## NaCl-type LaP, temperature: 300, doping: 20
PBEsol with spin-orbit coupling results
conductivity mass with 10²⁰ electrons per cm³ at 300 K: 0.20 mₑ
conductivity mass with 10²⁰ holes per cm³ at 300 K: 0.48 mₑ

## Li3YBi2 intermetallic [P-3m1, no. 164], temperature: 300, doping: 20
DFT-r2SCAN results
conductivity mass with 10²⁰ electrons per cm³ at 300 K: 0.43 mₑ
complexity factor with 10²⁰ electrons per cm³ at 300 K: 4.5
conductivity mass with 10²⁰ holes per cm³ at 300 K: 0.25 mₑ
complexity factor with 10²⁰ holes per cm³ at 300 K: 1.5
two-signed Seebeck coefficient at 300 K: 0 μV/K